* orthorhombic Cr$_{2}$YSiC (Cmcm): r²SCAN computed E$_{g}$ 0.0 eV
* InAlSi2S6 (R3): HSE computed E$_{g}$ 2.7 eV
* rhombohedral VCaO$_{2}$ (R$\bar{3}$m): r²SCANh computed E$_{g}$ 3.0 eV
* cubic PbCdNi$_{2}$ (Fm$\bar{3}$m): r²SCAN+rVV10 computed E$_{g}$ 0.0 eV
* monoclinic strontium carbide: HSE computed E$_{g}$ 3.4 eV
* orthorhombic ZnHfP (Pnma): r²SCAN+rVV10 computed E$_{g}$ 0.0 eV
* Rh(NO3)3 (R-3c): HSE computed E$_{g}$ 3.7 eV
* trigonal Ca$_{3}$Ba$_{6}$SiSb$_{2}$N$_{2}$ (P$\bar{3}$m1): HSE computed E$_{g}$ 0.0 eV